At the HSE06+BSE level, C10H10O4S2 [P-1] (at 8 GPa) (remark: doubtful: the result may have an error that comes from the set-up or the analysis) shows an energy of the lowest optically active exciton of 3.105 eV. According to G0W0+BSE, cubic perovskite potassium manganese trichloride (remark: doubtful: the step to a band edge, which was taken from another method's bands, may not hold here) has an energy of the lowest optically active exciton of 5.581 eV.